La3Mg7Cu4 (C2/m, no. 12) / r2SCAN / absorption of a small sphere in water (400 to 700 nm): 26 μm²/μm³ / absorption of a small sphere in water (700 to 1350 nm): 4.2 μm²/μm³